Computed values

[r2SCAN with HSE06 band edges] diopside-type CaMgGe2O6, substitutional Li impurity at the Ca site: ZPL energy for electron capture by the 0 charge state = 3.69 eV, Franck–Condon shift for electron capture at charge 0 = 1.28 eV, average phonon energy for electron capture in charge state 0 = 61 meV, lower bound on the Huang–Rhys factor S for electron capture in charge state 0 = 20.8, configuration-coordinate crossing-point barrier for electron capture by the 0 charge state = 1.14 eV, photoluminescence peak energy for radiative recombination of a conduction-band electron with the defect in charge state 0 = 2.42 eV